Simulation summary

Experiment gives Al2O3 (amorphous) an electron affinity of 3 eV. With BLYP, we obtain for the (001) surface plane of theta-Al$_{2}$O$_{3}$ (11.0 Å thin film) an electron affinity χ of 3.59 eV.
In experiments on GaN (P63mc), the electron affinity is 4.1 eV (n-type). Calculations on the (110) surface plane of beta-GaN (6.4 Å thin film) with PBE0@PBE yield an electron affinity χ of 3.56 eV.